First-principles data

compound; symmetry; method; ΔEf [eV per atom]
ordered ZrS1.75Se0.25; No. 8; rVV10; -1.65
Ag2Ga2SeTe3; No. 5; DFT (r2SCAN); -0.38